According to hybrid DFT (HSE06), polar orthorhombic (Pca21) HfO2 with Sc on 6.25% of the cation sites and V on 6.25% of the cation sites (stress-free, one quasi-random Hf28Sc2V2O64 cell, single domain, axis 1 the long one and 3 along the polarization as counted from fluorite) (remark: not checked against measurements; uncertain, as one strain is very soft) has a piezoelectric constant d33 of -2.7 pm/V, a piezoelectric constant d31 of -9.7 pm/V, a piezoelectric constant d32 of -1.6 pm/V, a piezoelectric constant d15 of -13.4 pm/V and a piezoelectric constant d24 of 3.6 pm/V.
At the DFT (LDA) level, wurtzite GaN co-doped with Ca (12.5% of cation sites) and Ge (12.5% of cation sites) (no applied stress, one SQS realization with cell contents Ga₃₆Ca₆Ge₆N₄₈, uniformly poled (one domain)) (remark: the same calculation in r2SCAN+rVV10 missed its lab check) shows a piezoelectric constant d33 of 4.4 pm/V, a piezoelectric constant d31 of -2.1 pm/V, a piezoelectric constant d15 of -4.4 pm/V and a piezoelectric constant d33,f of a clamped film (along c) of 2.98 pm/V.